First-principles data

Ti4W2NbMoSi8 (Amm2)
functional: DFT-r2SCAN
density of states within about 0.4 eV of the Fermi energy: 0.415 states/eV per atom
Ti2WMoSi4–Ti2WNbSi4 mixing energy (Pmm2 endmembers as reference): -0.621 meV/atom

Th3Sc (Pm-3m)
functional: DFT-r2SCAN
crystallographic density Dx: 10.02 g/cc
mean nearest-neighbour (NN) spacing: 3.515 Å
cell length a: 4.971 Å
average nearest-neighbor distance around Th (CN = 12): 3.515 Å
average nearest-neighbor distance around Sc (CN = 12): 3.515 Å

hydrophilite (calcium chloride), (010) surface plane, film thickness 19.2 Å
functional: LAK
remark: doubtful: it includes the strain energy of another functional's geometry
surface formation energy: 0.39 J m⁻²

LuF3 (P-3m1), (11-20) surface, 3.9 Å film
functional: WC
surface formation energy: 0.27 J m⁻²

MnZn3 (P63/mmc, hexagonal), (0001) surface plane, film thickness 4.3 Å
functional: vdW-DF
surface formation energy: 1.18 J m⁻²

MgAgAs-type LuAuSn
functional: DFT-PBE
highest zone-center phonon frequency of the computed cell: 150.8 cm-1

Al5InAs5P (Cm)
functional: PET-OMat-S (machine-learned potential)
enthalpy of formation: -0.45 eV/atom

PbCdSeTe (R3m, rhombohedral), (11-20) surface plane, film thickness 6.4 Å
functional: DFT-r2SCAN
ionization potential (IP): 5.17 eV

Mo2S2SeTe (P3m1, trigonal), selenium-site bismuth, 1 out of 4
functional: DFT (LDA)
remark: doubtful: it includes the strain energy of another functional's geometry
substitutional energy: 2.02 eV

TiNb2N3 (Cmcm, orthorhombic)
functional: DFT-PBEsol
lowest optical phonon frequency at Γ (imaginary shown as negative): 177.4 cm-1

LiMgPdHg (F-43m, cubic), (110) surface plane, film thickness 6.9 Å
functional: DFT-PBEsol
remark: doubtful: it includes the strain energy of another functional's geometry
surface formation energy: 1.00 J m⁻²

ordered Si0.5Ge2.5N4 (Pm, monoclinic), neutral germanium vacancy defect (site 2 of 5), supercell of 28 atoms
functional: DFT-PBEsol
remark: doubtful: the moment doesn't fit the electron count, so bands are partly filled on this k-mesh
total spin magnetic moment of the cell: 3.724 μB
highest spin moment of any atom: 0.701 μB

wurtzite AlP (P63mc), neutral Al-on-P antisite, 36-atom cell
functional: DFT-r2SCAN
calculated maximum bandgap in the neighbourhood of the Fermi energy: 0.541 eV
calculated gap between the highest occupied and lowest unoccupied levels: 0.205 eV
experimental value: undoped AlP (F-43m): band gap 2.45 eV (300 K, indirect)

SnSiO4 (C2221)
functional: DFT-PBEsol
electron effective mass m*: 0.55 m₀

FePt2Ni4 (R-3m, rhombohedral)
functional: EAM (force field)
cell volume per atom: 11.9 Å³/atom

ordered Al0.75Ga0.25N (Pm-3m, cubic), neutral aluminum vacancy defect, supercell of 32 atoms
functional: DFT (LDA)
remark: doubtful: the moment doesn't fit the electron count, so bands are partly filled on this k-mesh
total spin magnetic moment of the cell: 1.661 μB
highest spin moment of any atom: 0.157 μB